First-principles data

compound	symmetry	system	method	remark	result
β-silicon carbide	-	Hf_Si, charge-neutral	DFT-PBEsol	from a small supercell, whose images affect the defect strongly	on-site force constant of Hf (in any direction) 27.7 eV/Å²
indium gallium zinc oxide (ZnInGaO4)	R3m	Hf_In, ordered model, q = +1	DFT-HSE06	-	on-site force constant of Hf (softest direction) 12.2 eV/Å²; on-site force constant of Hf (intermediate direction) 23.0 eV/Å²; on-site force constant of Hf (stiffest direction) 23.0 eV/Å²
c-indium(III) oxide	-	Hf_In, +1 charge state, on the C2 indium site	DFT-PBEsol	-	on-site force constant of Hf (softest direction) 21.6 eV/Å²; on-site force constant of Hf (intermediate direction) 22.3 eV/Å²; on-site force constant of Hf (stiffest direction) 22.9 eV/Å²
alpha-aluminum oxide	R-3c	Hf_Al, uncharged, spin magnetic moment 1 μ_B	DFT-PBEsol	the force constants are rough; sensitive to a small gap between the defect's levels	on-site force constant of Hf (softest direction) 17.4 eV/Å²; on-site force constant of Hf (intermediate direction) 31.0 eV/Å²; on-site force constant of Hf (stiffest direction) 31.0 eV/Å²
alpha-gallium(III) oxide	R-3c	Hf_Ga, defect charge of +1	DFT-HSE06	-	on-site force constant of Hf (softest direction) 25.1 eV/Å²; on-site force constant of Hf (intermediate direction) 29.5 eV/Å²; on-site force constant of Hf (stiffest direction) 29.5 eV/Å²
zinc-blende gallium(III) phosphide	-	Hf_Ga, defect charge of +1	DFT-PBEsol	from a small supercell, whose images affect the defect strongly	on-site force constant of Hf (in any direction) 15.0 eV/Å²